Simulation summary

DD-RSH-CAM predicts that the Na_i defect in fluorite CaF2 has a shortest Na–F bond length, q = +1 of 2.28 Å and a shortest Na–F bond length, q = 0 of 2.28 Å.